First-principles data

r²SCAN + transition-state theory with a kT/h prefactor run on Si DB backed by three O atoms near the Si0.75Ge0.25(001)/SiO2 interface, Si0.75Ge0.25 strained to Si, 3.6 Å into the amorphous SiO2 from interface 2, total charge +1, reaction: Si-H + H on an anion → bare Si + H2 (remark: one path at one site in one model; the same calculation in HSE06 missed its lab check) finished: common logarithm of the forward rate coefficient in s⁻¹, with zero-point correction, at 125 °C = 6.6, common logarithm of the forward rate coefficient in s⁻¹, with zero-point correction, at 400 °C = 9.4, log10 k_−1 (k_−1 in s⁻¹, reverse step, ZPE-corrected) at 125 °C = 8.9, log10 k_−1 (k_−1 in s⁻¹, reverse step, ZPE-corrected) at 400 °C = 10.7
HSE06-D3(BJ)//r²SCAN+rVV10 run on Si(100)-(2×1):Cl with one Cl per dimer atom, etch step (*O)(*Si)(*SiCl)SiCl + HCl(g) → (*O)(*SiCl)SiCl2 + *SiH (HCl breaking the Si-Si back bond; O inserted in one of its back bonds), simulation box with 1.18 nm² in-plane area (remark: not checked against measurements) finished: reactant adsorption energy (negative if bound) = -0.16 eV, reaction energy from separated reactants to product = -0.50 eV
ωB97M-V//ωB97X-D3(BJ) run on dissociative electron attachment to gas-phase RhH(CO) yielding Rh(CO)⁻ + H (remark: not checked against measurements; unsure, as CCSD(T) disagrees) finished: thermochemical threshold at 0 K = 1.79 eV
rev-vdW-DF2 run on Al adatom on freestanding monolayer 1T-ZrSe2 (remark: a shallow level, mostly set by the cell's size; depends on the cell's size; such values missed their lab check) finished: charge-state transition level (+1/0) referenced to the VBM = 0.29 eV, charge-state transition level (+1/0) under the CBM = 0.17 eV, (+1/0) charge transition level relative to the vacuum level = -5.47 eV
r2SCAN meta-GGA run on amorphous In-Zn oxide (In:Zn = 1:5), H atom (neighbours Zn at 1.71 Å (which has 3 O), Zn at 1.72 Å (4 O); nearest O at 2.35 and 2.70 Å) at an O vacancy holding two H (charge +1; as two H on metals; the missing O was bonded to 4 Zn; nearest metals Zn at 1.8 Å, Zn at 1.9 Å, Zn at 2.3 Å, Zn at 2.4 Å and Zn at 3.1 Å) (remark: a learned potential made the glass; the structure isn't a minimum in HSE06; this form is never the stable one in HSE06) finished: site-projected s spin magnetisation (PAW sphere) = 0.120 electrons
r²SCAN+rVV10 run on NiAl(110) slab, initially bare, with Br surface coverage of 13.0 atoms per square nanometre, removal of one surface atom as Ni(g), periodic surface cell, 0.92 nm² in area (remark: not checked against measurements; a rebuilt layer, which a real surface needn't reach; an upper bound) finished: lowest-energy removal cost among the sites examined, any ligands taken off the surface = 5.22 eV
r²SCAN ΔSCF on r²SCAN+rVV10 geometries run on hydroxylated monoclinic ZrO2(-111) surface (4.5 bridging OH/nm²), surface O atom (bonded to 2 H and Zr; donating an H bond to O; 0.9 Å above the adsorbate-free surface's top heavy atom) beside reacted CF3COOH (split into C2F3O2 (on Zr) and H (on O)), 0.75 nm⁻² coverage (remark: its lab check passed, but had no case like this; other products may be lower) finished: oxygen 1s ionisation energy referred to the adsorbate-free surface's vacuum level after calibration against a single measured line = 538.38 eV, ΔBE(O 1s) vs. the substrate peak = 3.72 eV, O 1s BE shift from the substrate line (initial-state part only) = 1.69 eV, core-hole screening contribution to the O 1s BE shift relative to the substrate signal = 2.03 eV
DFT (PBEsol) run on perovskite SrTiO3, (111) film at +1% biaxial strain, space group P1, pseudocubic axes a ≤ b ≤ c (remark: not checked against measurements) finished: lattice parameter a = 3.908 angstrom, unit cell parameter b = 3.912 angstrom, c = 3.912 angstrom, volume per f.u. = 59.79 Å3, mean interoctahedral B–X–B bond angle = 170.7 °, max. cell-angle deviation from 90° = 0.6 °
r2SCAN meta-GGA run on a-In–Ga–Zn–O with cation ratio In:Ga:Zn = 4:1:1, O atom (bonded to 3 In; 2.82 Å from the defect) at an O vacancy holding one H (charge +1; as H on metal; the missing O was bonded to 3 In and 1 Ga; nearest metals In at 2.1 Å, Ga at 2.2 Å, In at 2.3 Å, In at 2.7 Å and Zn at 3.0 Å) (remark: not checked against measurements; a learned potential made the glass; without the cell's charged background, about 0.2 eV higher per unit of positive charge; with the core hole its sign may differ) finished: initial-state O 1s binding energy relative to the average for oxygen in the defect-free film = 0.06 eV, defect-induced initial-state shift in the O 1s binding energy of the same atom = 0.23 eV
transition-state theory on HSE06-D3(BJ)//r²SCAN+rVV10 run on amorphous Si3N4 with 4.3 NH2 and 4.3 NH per nm², reaction N-H* + PCl3 → N-PCl2* + HCl, 1.16 nm² cell, gas at 10 Pa (remark: r2SCAN+rVV10 missed its lab check on sticking probabilities; its edge-sharing tetrahedra may be unusually reactive; one patch of a glass that a learned potential made; the adsorbed molecule has a nearly broken bond; the slab has a lower form) finished: Arrhenius activation energy of the reaction from the adsorbed state at 250 °C = 0.45 eV, base-10 logarithm of the unimolecular rate constant from the adsorbed state in s⁻¹ at 250 °C = 8.0
optB88-vdW//rev-vdW-DF2 run on adsorbed CH2CCH on Si-terminated NiSi2(111) (remark: the same calculation in rev-vdW-DF2 missed its lab check) finished: ΔEf [CH4(g)/H2(g) reference] = 3.66 eV
HSE06 hybrid DFT run on single Ge atom adsorbed on free-standing puckered GeS monolayer (remark: such values missed their lab check) finished: charge-state transition level (+2/+1) referenced to the VBM = 0.34 eV, charge-state transition level (+2/+1) under the CBM = 2.12 eV, (+2/+1) charge transition level relative to the vacuum level = -5.25 eV, charge-state transition level (+1/0) referenced to the VBM = 0.82 eV, charge-state transition level (+1/0) under the CBM = 1.64 eV, (+1/0) charge transition level relative to the vacuum level = -4.77 eV